Simulation summary

| crystal | symmetry | system | method | remark | result |
|---|---|---|---|---|---|
| rhombohedral vanadium molybdenum fluoride VMoF$_6$ | R$\bar{3}$ | neutral Mo-on-vanadium antisite, relative to the pure elements, supercell of 32 atoms | r2SCAN | doubtful: two programs disagree under PBEsol | defect formation energy 2.94 eV |
| trigonal molybdenum ruthenium iridium oxide MoRuIrO$_6$ | P3m1 | - | SevenNet-l3i5 (machine-learned potential) | - | bulk elastic modulus 301 GPa |
| C2BiO3 | C2/m | neutral O vacancy (5-fold site), 36-atom cell | r2SCAN+D3(BJ) | doubtful: the result may have an error that comes from the set-up or the analysis | mean outward displacement of first-shell atoms from the defect site -0.019 Å |
| SrLaAg2Ge2 | P-3m1 | (11-20) surface, 9.1 Å film | HSE06 | doubtful: it includes the strain energy of another functional's geometry | surface formation energy 1.01 J/m2 |
| hexagonal perovskite Ba$_5$Nb$_4$O$_{15}$ | - | P-for-O substitution (site 3 of 3), 1 of 15 replaced | PBEsol | doubtful | total spin moment m$_s$ of the cell 0.126 μ_B; largest local magnetic moment (spin contribution) 0.042 μ_B |
| tetragonal BrCl$_3$Cs$_2$Sn | I4mm | (100) surface, d$_{slab}$ = 13.7 Å | MACE-MPA-0 (machine-learned potential) | - | surface formation energy 0.13 J/m2 |
| D022 NbPd3 | I4/mmm | - | BEEF-vdW | - | average DOS within approximately ±0.4 eV of the Fermi level 0.530 states/eV per atom |
| Au2Cu3InSn6 | R-3 | - | PBEsol | - | average DOS within approximately ±0.4 eV of the Fermi level 0.381 states/eV per atom |